Computed values

r2SCAN predicts that CrGa$_{12}$La$_{4}$ (space group No. 229) has a nearest neighbours (Cr–Ga) of 2.77 Å, a nearest neighbours (Ga–Ga) of 2.81 Å and a nearest neighbours (La–Ga) of 3.17 Å. r2SCAN predicts that Ga$_{5}$NiRh$_{4}$ (space group No. 123) has an electrons per atom (filled shells, Ni 3d) of 8.9, a band centre from the Fermi level (filled shells, Ni 3d) of -2.32 eV, an electrons per atom (filled shells, Rh 4d) of 8.4, a band centre from the Fermi level (filled shells, Rh 4d) of -3.26 eV, an electrons per atom (filled shells, Ga 4s) of 1.0 and a band centre from the Fermi level (filled shells, Ga 4s) of -8.24 eV. r2SCAN gives IrNa$_{2}$O$_{4}$Rb$_{2}$ (space group No. 14) an elastic constant (C44) of 32.7 GPa, an elastic constant (C55) of 28.0 GPa, an elastic constant (C66) of 23.7 GPa, an elastic constant (C15) of 14.4 GPa, an elastic constant (C25) of -9.4 GPa and an elastic constant (C35) of -1.0 GPa. r2SCAN+U gives F$_{6}$LiMn$_{2}$ (space group No. 5) an effective density of valence states at 300 K of 6.4e+20 per cm³, a distance to the next valence band of its spin of 0.29 eV and a distance to the valence top of the other spin of 2.80 eV. r2SCAN+rVV10 shifted to the HSE06 gap predicts that Br$_{8}$S$_{9}$Ta$_{4}$ (space group No. 107) has a refractive index at long wavelengths of 2.58, an electronic permittivity of 6.65, a refractive index at 589 nm of 2.12, a birefringence at long wavelengths of 0.260, a birefringence at 589 nm of 0.662 and an onset of direct absorption at 1 per μm of 1.87 eV. r2SCAN+rVV10 gives AgBr$_{6}$TiTl (space group No. 149) a volume of 32 Å³/atom. r2SCAN gives Y4Ni3Ga (space group Pmm2) a shear modulus of 25.7 GPa, a Young's modulus of 69.2 GPa, a Poisson ratio of 0.35, a density of 5.96 g/cm³, a hydrostatic bulk modulus of 75.6 GPa and a universal anisotropy index of 0.60. r2SCAN gives Pd$_{4}$SnY (space group No. 55) an interband ε2 (3 eV) of 11 and an interband ε2 (5 eV) of 6.1.